Calculated properties

r²SCAN run on Bi8Sc7IrB16O48 [#148] finished: ρ = 5.70 g/cm³, signed distance to the hull of all other phases (positive above) = 9 meV atom⁻¹, cohesive energy Ec = 6.14 eV atom⁻¹
r²SCAN run on Zn2PtNi5 [#139] finished: ρ = 10.90 g/cm³, signed distance to the hull of all other phases (positive above) = 64 meV atom⁻¹, cohesive energy Ec = 4.15 eV atom⁻¹, total DOS at the Fermi energy = 0.62 per eV per atom
r²SCAN+U run on CaYNiTaO6 [P21] finished: ρ = 6.58 g/cm³, signed distance to the hull of all other phases (positive above) = 0 meV atom⁻¹
r²SCAN run on Mg12Zn7Al2 [Cmmm] finished: ρ = 3.43 g/cm³, signed distance to the hull of all other phases (positive above) = 33 meV atom⁻¹, cohesive energy Ec = 1.87 eV atom⁻¹, total DOS at the Fermi energy = 0.33 per eV per atom
r²SCAN run on Re3Nb5 [#229] finished: ρ = 12.81 g/cm³, signed distance to the hull of all other phases (positive above) = -1 meV atom⁻¹, cohesive energy Ec = 7.16 eV atom⁻¹, total DOS at the Fermi energy = 0.41 per eV per atom
r²SCAN run on Sc2PtIn [P4/mmm] finished: ρ = 8.23 g/cm³, cohesive energy Ec = 4.96 eV atom⁻¹, total DOS at the Fermi energy = 0.694 per eV per atom
r²SCAN run on SnLa2Se [#166] finished: ρ = 6.07 g/cm³, signed distance to the hull of all other phases (positive above) = 33 meV atom⁻¹, cohesive energy Ec = 4.98 eV atom⁻¹, total DOS at the Fermi energy = 0.27 per eV per atom
r²SCAN run on monoclinic Ga2S3 [Cc] finished: ρ = 3.58 g/cm³, signed distance to the hull of all other phases (positive above) = -31 meV atom⁻¹, cohesive energy Ec = 3.70 eV atom⁻¹ [lab value: density = 3.7 g/cm³ (monoclinic, 298 K), cohesive energy = 3.92 eV per atom (heats of formation)]
r²SCAN run on SnCu2Sb2 [#194] finished: ρ = 7.59 g/cm³, cohesive energy Ec = 3.10 eV atom⁻¹, total DOS at the Fermi energy = 0.397 per eV per atom
r²SCAN run on lead thiohypodiphosphate [#14] finished: ρ = 4.65 g/cm³, signed distance to the hull of all other phases (positive above) = -50 meV atom⁻¹, cohesive energy Ec = 3.56 eV atom⁻¹ [lab value: density = 4.66 g/cm³ (monoclinic)]
r²SCAN+rVV10 run on TlNb8Hf4Si12Sb8Te4 [#65] finished: ρ = 7.72 g/cm³, signed distance to the hull of all other phases (positive above) = 23 meV atom⁻¹, cohesive energy Ec = 5.26 eV atom⁻¹, total DOS at the Fermi energy = 0.24 per eV per atom
r²SCAN run on titanium monosilicide [#63] finished: ρ = 4.27 g/cm³, cohesive energy Ec = 5.47 eV atom⁻¹, total DOS at the Fermi energy = 0.309 per eV per atom [lab value: TiSi (Pnma): density = 4.32 g/cm³ (X-ray)]
r²SCAN run on MoTa2KSi6N12 [#189] finished: ρ = 5.17 g/cm³, signed distance to the hull of all other phases (positive above) = 5 meV atom⁻¹, cohesive energy Ec = 6.10 eV atom⁻¹, total DOS at the Fermi energy = 0.13 per eV per atom
r²SCAN run on Pd2CuTe2 [#5] finished: ρ = 8.40 g/cm³, signed distance to the hull of all other phases (positive above) = 49 meV atom⁻¹, cohesive energy Ec = 3.58 eV atom⁻¹, total DOS at the Fermi energy = 0.52 per eV per atom
r²SCAN+rVV10 run on Sn2TiO4 [#135] finished: ρ = 5.46 g/cm³, signed distance to the hull of all other phases (positive above) = 23 meV atom⁻¹, cohesive energy Ec = 5.55 eV atom⁻¹
r²SCAN+rVV10 run on Ir2CsB2 [#139] finished: ρ = 9.86 g/cm³, signed distance to the hull of all other phases (positive above) = 551 meV atom⁻¹, cohesive energy Ec = 5.42 eV atom⁻¹, total DOS at the Fermi energy = 0.31 per eV per atom
r²SCAN run on CoFe5TiSc2 [#164] finished: ρ = 6.24 g/cm³, signed distance to the hull of all other phases (positive above) = 12 meV atom⁻¹, cohesive energy Ec = 4.76 eV atom⁻¹, total DOS at the Fermi energy = 0.46 per eV per atom
r²SCAN run on Co2FeMn [#225] finished: ρ = 8.26 g/cm³, signed distance to the hull of all other phases (positive above) = 19 meV atom⁻¹, cohesive energy Ec = 4.54 eV atom⁻¹, total DOS at the Fermi energy = 0.39 per eV per atom
r²SCAN run on Bi4Ni3Mn2 [#84] finished: ρ = 9.84 g/cm³, signed distance to the hull of all other phases (positive above) = 157 meV atom⁻¹, cohesive energy Ec = 3.27 eV atom⁻¹, total DOS at the Fermi energy = 0.66 per eV per atom
r²SCAN run on LiPrSiO4 [I-4] finished: ρ = 4.72 g/cm³, signed distance to the hull of all other phases (positive above) = 37 meV atom⁻¹
r²SCAN+rVV10 run on AlGaCuAgS4 [#82] finished: ρ = 4.19 g/cm³, signed distance to the hull of all other phases (positive above) = 20 meV atom⁻¹, cohesive energy Ec = 4.08 eV atom⁻¹
r²SCAN run on PtSrO3 [#62] finished: ρ = 7.87 g/cm³, signed distance to the hull of all other phases (positive above) = 12 meV atom⁻¹, cohesive energy Ec = 4.91 eV atom⁻¹
r²SCAN+rVV10 run on RuSbS [#61] finished: ρ = 7.79 g/cm³, signed distance to the hull of all other phases (positive above) = 9 meV atom⁻¹, cohesive energy Ec = 4.73 eV atom⁻¹ [lab value: RuSbS (arsenopyrite type, P21/c): density = 7.76 g/cm³ (298 K, X-ray density)]
r²SCAN run on W15Ge [Pm-3m] finished: ρ = 18.60 g/cm³, cohesive energy Ec = 7.63 eV atom⁻¹, total DOS at the Fermi energy = 0.381 per eV per atom
r²SCAN run on GaInPt2 [#187] finished: ρ = 12.79 g/cm³, signed distance to the hull of all other phases (positive above) = 55 meV atom⁻¹, cohesive energy Ec = 4.78 eV atom⁻¹, total DOS at the Fermi energy = 0.26 per eV per atom
r²SCAN+U+rVV10 run on GdTi14Ge16TaO48 [#146] finished: ρ = 4.38 g/cm³, signed distance to the hull of all other phases (positive above) = 156 meV atom⁻¹
r²SCAN run on HfZr3C4 [P-6m2] finished: ρ = 7.90 g/cm³, signed distance to the hull of all other phases (positive above) = 144 meV atom⁻¹, cohesive energy Ec = 7.62 eV atom⁻¹, total DOS at the Fermi energy = 0.20 per eV per atom
r²SCAN run on IrAcSe3 [#62] finished: ρ = 9.22 g/cm³, signed distance to the hull of all other phases (positive above) = 32 meV atom⁻¹, cohesive energy Ec = 4.99 eV atom⁻¹
r²SCAN+rVV10 run on Zr6TaIn3C6Bi2 [#6] finished: ρ = 8.23 g/cm³, signed distance to the hull of all other phases (positive above) = 15 meV atom⁻¹, cohesive energy Ec = 6.50 eV atom⁻¹, total DOS at the Fermi energy = 0.24 per eV per atom
r²SCAN+rVV10 run on CsLi4AlAs2S [Ibam] finished: ρ = 3.35 g/cm³, signed distance to the hull of all other phases (positive above) = 29 meV atom⁻¹, cohesive energy Ec = 3.25 eV atom⁻¹
r²SCAN+rVV10 run on Ti14V8SiCH3Se42 [#143] finished: ρ = 5.01 g/cm³, signed distance to the hull of all other phases (positive above) = 66 meV atom⁻¹, cohesive energy Ec = 4.55 eV atom⁻¹, total DOS at the Fermi energy = 0.34 per eV per atom
r²SCAN+rVV10 run on Nb4MoTe4 [I4/m] finished: ρ = 7.72 g/cm³, signed distance to the hull of all other phases (positive above) = 14 meV atom⁻¹, cohesive energy Ec = 5.24 eV atom⁻¹